Simulation summary

## SrAg2Al5 (Immm), Cu substituting for Ag, 1 in 8
DFT (PBEsol) results
density of states within about 0.4 eV of the Fermi level: 0.292 states/eV per atom

## HfSe (I41md)
r2SCAN meta-GGA results
lattice constant a: 3.550 Å
lattice constant c: 12.28 Å

## Ti2RhNiSb2 (R3m)
PBEsol+SOC results
density of states within about 0.2 eV of the Fermi level: 0.905 states/eV per atom

## Co2NiCu (P3m1)
DFT (PBEsol) results
lattice constant a: 2.465 Å
lattice constant c: 8.071 Å

## CaPtGa (11-20) surface (P-6m2), 8.6 Å slab
r²SCAN+SOC results
remark: doubtful: it includes the strain energy of another functional's geometry
surface energy: 1.1 J/m²

## Sc4RuAg (P4/mmm), Os substituting for Ru, 1 in 4
r2SCAN meta-GGA results
density of states within about 0.4 eV of the Fermi level: 1.077 states/eV per atom

## MgCdZnS3 (010) surface (Imm2), 7.9 Å slab
LDA+U results
ionization energy: 6.3 eV

## CaLaFe2O6 (R32), neutral La on the Ca site (La_Ca), 40-atom supercell, elemental reference states
r²SCAN+rVV10 results
remark: doubtful: it includes the strain energy of another functional's geometry
formation energy: -2.2 eV